Computed values

Q: What does DFT-r2SCAN give for Rh₂LaB₂C (space group I4/mmm)?
A: The density is 8.08 g/cm³, the energy above competing phases is -19 meV/atom, the cohesive energy is 6.47 eV/atom and the states at Fermi level is 0.33 per eV per atom.

Task: estimate the a learned potential, which relaxed it where DFT didn't result for VCaLiO₄ (space group Imma).
Answer: volume, as a learned potential alone relaxes it 12.50 Å³ per atom, formation energy, as a learned potential alone relaxes it -2.809 eV per atom and energy above rivals, as a learned potential alone relaxes it 22 meV per atom

Q: What does DFT-PBE give for Cr₃NaSe₅ (space group Cm)?
A: The density is 5.01 g/cm³, the energy above competing phases is 72 meV/atom and the cohesive energy is 3.53 eV/atom.

Task: estimate the DFT-r2SCAN result for gray tin (Sn).
Answer: magnetic moment 0.00 μB per atom